Computed values

WC predicts that the (110) surface of In2SnSe (I-42d) (9.0 Å film) (remark: doubtful: it includes the strain energy of another functional's geometry) has a γ_surf of 0.4 J m-2.

PET-MAD-S 1.6 (machine-learned potential) predicts that monoclinic ZrWMoN2 (010) (#9) (10.4 Å thick) has a γ_surf of 2.6 J m-2.

PBEsol gives monoclinic InGaSe3 (010) (#9) (6.0 Å thick) a γ_surf of 0.3 J m-2.

PET-OMat-S (machine-learned potential) gives orthorhombic V2RhPt3 (110) (#25) (4.4 Å thick) a γ_surf of 1.9 J m-2.

PBEsol gives trigonal Au6GeBi2 (0001) (#164) (12.3 Å thick) a γ_surf of 0.7 J m-2.

PET-OMat-S (machine-learned potential) predicts that tetragonal Zr2Rh2In (100) (#127) (3.7 Å thick) has a γ_surf of 1.6 J m-2.

r2SCAN+D3(BJ)-ATM gives orthorhombic YPdAl (001) (#62) (15.3 Å thick) a γ_surf of 1.7 J m-2.

EAM (force field) gives the (001) surface of Pt7Ag5 (C2/m) (20.6 Å film) a γ_surf of 2.2 J m-2.

LDA predicts that tetragonal ScAsS (100) (#129) (9.1 Å thick) (remark: doubtful: it includes the strain energy of another functional's geometry) has a γ_surf of 1.2 J m-2.

LDA gives the (100) surface of ScNiCu (Cmcm) (3.9 Å film) (remark: doubtful: it includes the strain energy of another functional's geometry) a γ_surf of 2.2 J m-2.

r2SCAN predicts that hexagonal Ti6PtGe2 (10-10) (#189) (12.4 Å thick) has a γ_surf of 2.2 J m-2.

LDA gives tetragonal AgCu5Zn4 (101) (#123) (11.4 Å thick) (remark: doubtful: it includes the strain energy of another functional's geometry) a γ_surf of 1.7 J m-2.

PBEsol gives monoclinic ordered Zr0.5Ti0.5Sb (100) (#4) (11.0 Å thick) a γ_surf of 1.3 J m-2.

HSE12 predicts that tetragonal Hf2PdGe2 (100) (#127) (13.1 Å thick) (remark: doubtful: it includes the strain energy of another functional's geometry) has a γ_surf of 2.0 J m-2.

SCAN+rVV10 predicts that perovskite ZnGeO3 (001) (#62) (10.0 Å thick) (remark: doubtful: it includes the strain energy of another functional's geometry) has a γ_surf of 1.7 J m-2.

r2SCAN+D3(BJ) gives orthorhombic ordered Cd0.6Zn0.4S (100) (#44) (5.9 Å thick) a γ_surf of 0.6 J m-2.

HSE12s predicts that cubic AuBiTe (001) (#198) (6.9 Å thick) (remark: doubtful: it includes the strain energy of another functional's geometry) has a γ_surf of 0.2 J m-2.

r2SCAN predicts that the (010) surface of Y6Bi3TeSe2 (C2/m) (19.2 Å film) has a γ_surf of 1.0 J m-2.

r2SCAN+rVV10 predicts that the (110) surface of TiNi4 (I4/m) (4.0 Å film) has a γ_surf of 3.1 J m-2.

PET-OMat-S (machine-learned potential) predicts that monoclinic MgAg3ZnGa (100) (#11) (7.4 Å thick) has a γ_surf of 0.8 J m-2.

LDA predicts that the (101) surface of HgS (P42/mnm) (14.4 Å film) (remark: doubtful: it includes the strain energy of another functional's geometry) has a γ_surf of 0.4 J m-2.

HSE06 gives rhombohedral Nb2WTiC4 (11-20) (#160) (7.7 Å thick) (remark: doubtful: it includes the strain energy of another functional's geometry) a γ_surf of 3.3 J m-2.

rMS-RPBEl predicts that orthorhombic YScGe2 (010) (#26) (16.7 Å thick) (remark: doubtful: it includes the strain energy of another functional's geometry) has a γ_surf of 1.4 J m-2.

vdW-DF2 gives hexagonal perovskite BaNiO3 (11-20) (5.6 Å thick) (remark: doubtful: it includes the strain energy of another functional's geometry) a γ_surf of 1.1 J m-2.